Computed values

| crystal | space group | functional | result | expt. |
|---|---|---|---|---|
| D03 Mn3Ga | - | DFT (PBEsol) | density of states within about 0.2 eV of the Fermi level 1.111 states/eV per atom; mean Fermi velocity 1.515 10⁵ m/s; largest spin moment on one atom 2.593 μB; magnetocrystalline anisotropy (positive for an easy axis) 0.000 meV/atom; magnetocrystalline anisotropy per volume (positive for an easy axis) 0.000 MJ/m³; orbital moment of the most magnetic element 0.024 μB | Mn3Ga (D0_22, I4/mmm): ordered moment = 3.29 μB (for Mn, 2b site, total magnitude, tilted 21 deg from c-axis, neutron diffraction), magnetic anisotropy constant = 1 MJ/m³ (298 K) |
| Ta7Ni | I4/mmm, No. 139 | MS-PBEl | density of states within about 0.2 eV of the Fermi level 0.727 states/eV per atom | - |
| CaPbSeS | P4mm | HISS | calculated smallest direct gap 1.068 eV; hole mass (harmonic mean over directions) 0.119 m_e | - |
| PdSnF6 | R-3m, No. 166 | N12 | formation energy -1.68 eV/atom | - |
| KBaBi | P-62m, No. 189 | AM05 | bulk modulus 22 GPa | - |
| C24H15F6O8PS8 | P-1 | r2SCAN+D3(BJ) | volume 11.2 Å³/atom | - |
| Sc2MnPt9 | P4/mmm, No. 123 | r2SCAN meta-GGA | volume 15.5 Å³/atom | - |
| Lu2Si2Se7 | C2/m, No. 12 | HSE06 hybrid DFT | calculated smallest direct gap 1.982 eV | - |